Calculated properties

| Formula | Symmetry | Case | Method | Remark | Result |
|---|---|---|---|---|---|
| Mg3Al2Se6 | R3 | - | Boltzmann equation in r²SCAN+rVV10 | - | Wigner coherence term as a fraction of the total lattice thermal conductivity at 300 K (r2SCAN, Boltzmann transport) 2.26 %; r2SCAN Boltzmann-transport lattice thermal conductivity anisotropy (highest/lowest direction) at 300 K 1.08; smallest principal value of the lattice thermal conductivity tensor at 300 K from r²SCAN with van der Waals interactions 4.32 W/(m·K); r2SCAN Boltzmann-equation mean phonon linewidth relative to frequency at 300 K 1.17 %; r2SCAN BTE lattice thermal conductivity at 300 K, averaged over x, y and z 4.43 W/(m·K) |
| CaGa₂ | P6₃/mmc | - | r²SCAN+rVV10 | - | net spin moment 0.00 μB per atom |
| NaCu₂Te₂ | P3̄m1 | wavelength: 633, thickness: 10 | DFT-r2SCAN | - | plasma energy (minimum over polarisation directions) 0.84 eV; E_p,mid/E_p,max of the three principal plasma energies 1; optical transmission window width above the lowest-energy plasmon 0.23 eV; spectral reflectance at 633 nm 29 %; −Re(ε)/Im(ε) at a wavelength of 633 nm 0.00; CIELAB lightness 50 |
| PbSbO2Cl | I4mm | - | ensemble Monte Carlo (on r²SCAN's valleys corrected by HSE06) | - | percentage fall in electron velocity from its maximum on doubling the field 27 %; maximum electron drift velocity 1.23 10⁷ cm/s; electric field to reach 90% of the maximum electron drift velocity 400 kV/cm; longitudinal electron mobility (∥ E, Monte Carlo) 49 cm2/V·s; field E_p at the maximum of the electron velocity-field characteristic 530 kV/cm; electron ⟨E⟩ at 100 kV/cm 0.044 eV |
| LiCrTiO4 | P4322 | - | r²SCAN+U | - | ΔE_f -2.80 eV per atom |
| Al₄SnO₈ | C2/m | - | DFT-r2SCAN | - | density ρ 4.30 g/cc; energy relative to the most stable decomposition products 38 meV per atom; atomization energy per atom 6.03 eV per atom |
| monoclinic Ga2S3 | Cc | - | Boltzmann equation in r²SCAN | - | Wigner coherence term as a fraction of the total lattice thermal conductivity at 300 K (r2SCAN, Boltzmann transport) 1.00 %; r2SCAN Boltzmann-transport lattice thermal conductivity anisotropy (highest/lowest direction) at 300 K 1.68; minimum principal component of κ_ph(300 K) from the BTE at the r²SCAN level 6.38 W/(m·K); r2SCAN Boltzmann-equation mean phonon linewidth relative to frequency at 300 K 1.00 %; r2SCAN BTE lattice thermal conductivity at 300 K, averaged over x, y and z 7.95 W/(m·K) |
| Zr₃NbC₄ | Cmmm | - | DFT-r2SCAN | - | V/N 12.6 Å³/atom |
| CaCr₃(P₂O₇)₂ | P2₁/c | - | r²SCAN+U | - | V/N 12.1 Å³/atom |
| NiAs-type CrSb | - | - | r²SCAN, for the best-conducting or the mean polarisation | above a zero of ε1 at 0.98 eV that is too damped to count | lowest plasmon energy (best-conducting or mean polarization) 16.97 eV |
| La₂PdAl₄Ge₂ | I4/mmm | - | DFT-r2SCAN | - | V/N 21.0 Å³/atom |
| Sc₃AsTe₃ | P2₁/m | - | Boltzmann equation in r²SCAN | without scattering by electrons | κ_L,max/κ_L,min (r2SCAN, 300 K) 2; lattice thermal conductivity along the least conductive direction at 300 K (r2SCAN) 2.82 W/(m·K); r2SCAN BTE lattice thermal conductivity at 300 K, averaged over x, y and z 3.89 W/(m·K) |